DFT results

Within PET-OMAD-S (machine-learned potential), AgCu2In5 [Cm] (-0.8% equibiaxial strain in (001)) is found to have an E_strain of 0.569 meV per atom and an average in-plane normal stress (+ tensile, − compressive) of -0.581 GPa. cubic CoGe (-1.2% equibiaxial strain in (001)) was studied in PET-OMat-S (machine-learned potential), where its E_strain equals 2.563 meV per atom and its average in-plane normal stress (+ tensile, − compressive) equals -2.810 GPa. Within PET-OMat-S (machine-learned potential), BaCuTiH6 [F-43m] (-0.5% [111] uniaxial strain) is found to have an E_strain of 0.064 meV per atom and a stress along the uniaxial loading direction (positive for tension) of -0.371 GPa. scheelite-type RbReO4 (+3% equibiaxial strain in (100)) was studied in PBEsol, where its E_strain equals 2.762 meV per atom and its average in-plane normal stress (+ tensile, − compressive) equals 0.763 GPa. FeNi6Ge [P4/mmm] (+1.6% [001] uniaxial strain) was studied in MACE-MPA-0 (machine-learned potential), where its E_strain equals 1.259 meV per atom and its stress along the uniaxial loading direction (positive for tension) equals 2.252 GPa. Within r²SCAN+D3(BJ), gray As (+1.5% [11-20] uniaxial strain) is found to have an E_strain of 1.278 meV per atom and a stress along the uniaxial loading direction (positive for tension) of 1.361 GPa. In4Ga3AlAs8 [P-4m2] (-1.5% [110] uniaxial strain) was studied in r²SCAN, where its E_strain equals 1.185 meV per atom and its stress along the uniaxial loading direction (positive for tension) equals -0.948 GPa. Ba2GaNbO6 [P4/mmm] (-2.4% uniaxial strain along [100], other dimensions held) was studied in PBEsol, where its E_strain equals 7.964 meV per atom and its stress along the uniaxial loading direction (positive for tension) equals -8.507 GPa. Within HSE03, Cd2InVAs4 [I-4] (+1.5% equibiaxial strain in (001)) is found to have an E_strain of 2.238 meV per atom and an average in-plane normal stress (+ tensile, − compressive) of 0.906 GPa. B2 FeSi (+1.5% biaxial strain in (111), no Poisson relaxation) was studied in r²SCAN, where its E_strain equals 8.013 meV per atom and its average in-plane normal stress (+ tensile, − compressive) equals 8.130 GPa. BaAg2Ge2 [I4/mmm] (+1.6% [100] uniaxial strain) was studied in SevenNet-l3i5 (machine-learned potential), where its E_strain equals 0.995 meV per atom and its stress along the uniaxial loading direction (positive for tension) equals 0.830 GPa. Cd6LaSc [P4/mmm] (-0.8% equibiaxial strain in (001)) was studied in PET-OMAD-S (machine-learned potential), where its E_strain equals 0.430 meV per atom and its average in-plane normal stress (+ tensile, − compressive) equals -0.375 GPa. Within PET-OMAD-S (machine-learned potential), delta′-NbN [P6_3/mmc] (+3.38% shear, axes [0001] and [1-100]) is found to have an E_strain of 6.767 meV per atom and a shearing stress (τ) of 6.158 GPa. Within SevenNet-0 (machine-learned potential), TmMn2Ge2 [I4/mmm] (+3% equibiaxial strain in (110)) is found to have an E_strain of 17.62 meV per atom and an average in-plane normal stress (+ tensile, − compressive) of 5.438 GPa. Within PBEsol, zinc-blende SiSn (+0.75% equibiaxial strain in (111)) is found to have an E_strain of 1.218 meV per atom and an average in-plane normal stress (+ tensile, − compressive) of 1.033 GPa. Within r²SCAN, Cd4Pd2GaAl [P-6m2] (+1.2% equibiaxial strain in (0001)) (remark: doubtful) is found to have an E_strain of 2.633 meV per atom. Within rev-vdW-DF2, SiSb4Te7 [P-3m1] (-2.4% equibiaxial strain in (0001)) is found to have an E_strain of 8.555 meV per atom and an average in-plane normal stress (+ tensile, − compressive) of -1.870 GPa. CdHg3Zn3Te7 [R3m] (+2.4% equibiaxial strain in (0001)) was studied in r²SCAN, where its E_strain equals 8.835 meV per atom and its average in-plane normal stress (+ tensile, − compressive) equals 1.787 GPa. CaGa4O7 [C2/c] (+1.5% shear, axes [100] and [010]) was studied in GFN1-xTB (tight binding), where its E_strain equals 0.221 meV per atom and its shearing stress (τ) equals 0.358 GPa. Within r²SCAN, HfRh5 [Cmmm] (+1.5% equibiaxial strain in (100)) (remark: doubtful) is found to have an E_strain of 6.694 meV per atom. Within MACE-MPA-0 (machine-learned potential), BaNi3 [R-3m] (+1.5% biaxial strain in the (0001) plane) is found to have an E_strain of 5.966 meV per atom and an average in-plane normal stress (+ tensile, − compressive) of 3.079 GPa. Within r²SCAN, HfZrO4 [P-4m2] (+2.4% equibiaxial strain in (001)) is found to have an E_strain of 22.22 meV per atom and an average in-plane normal stress (+ tensile, − compressive) of 13.42 GPa. NbCo2 [P6_3/mmc] (-1.6% equibiaxial strain in (0001)) was studied in PET-OMat-S (machine-learned potential), where its E_strain equals 8.563 meV per atom and its average in-plane normal stress (+ tensile, − compressive) equals -6.919 GPa. Within PET-OMAD-S (machine-learned potential), HfGeO4 [I4_1/a] (+4.5% shear, axes [110] and [001]) is found to have an E_strain of 4.848 meV per atom and a shearing stress (τ) of 3.314 GPa.